First-principles data

When the Ru2NbTi(110) surface [P4/mmm] (film thickness 4.3 Å) is calculated with DFT (PBE) (remark: doubtful), the D(E) averaged from about 0.2 eV below to about 0.2 eV above E_F is 0.837 states/eV per atom.

We ran r2SCAN meta-GGA on an isolated sheet of Bi2MnTe4 and found that its ionisation energy is 4.87 eV.